Crystal  Space group  Case  Functional  Near-Fermi-level density of states (DOS, window half-width ≈ 0.4 eV) [states/eV per atom]
Au2AgSn  P4/mmm  -  HSEsol  0.249
tetragonal CuPd2Sc  P4/mmm, #123  Cd(Pd), site fraction 1/16  r2SCAN+D3(BJ)-ATM  0.469